DFT results

SnC<sub>6</sub>P<sub>2</sub>H<sub>18</sub>Cl<sub>4</sub> in No. 14 by r²SCAN+rVV10 -> net spin moment 0.00 μ_B/atom
Al<sub>2</sub>BaTe<sub>2</sub>Se<sub>2</sub> in No. 66 by DFT (r2SCAN) -> E<sub>form</sub> -1.28 eV per atom